DFT results

crystal  system  theory  shortest bond from adsorbate O to surface Al [Å]  shortest bond from adsorbate O to surface Co [Å]
atomic O on Al–Co-terminated CoAl(110) in the presence of 6.6 preadsorbed O per nm²  A = 0.91 nm²  rev-vdW-DF2  1.80  1.93